Computed values

r2SCAN+rVV10 run on polar orthorhombic (Pca21) HfO2 with Er on 6.25% of the cation sites and compensating vacancies on 1.56% of the O sites, (111) film at +2% biaxial strain, one quasi-random Hf30Er2O63 cell finished: average anion off-centering along the polar direction, relative to the fluorite sites = 0.249 Å, average in-plane normal stress, (σ_1 + σ_2)/2, tension positive = 6.6 GPa
r2SCAN+rVV10 run on polar orthorhombic (Pca21) Hf0.5Zr0.5O2 with Mg on 3.12% of the cation sites and compensating vacancies on 1.56% of the O sites, (001) film at +3% biaxial strain, one quasi-random Zr16Hf15MgO63 cell finished: average anion off-centering along the polar direction, relative to the fluorite sites = 0.228 Å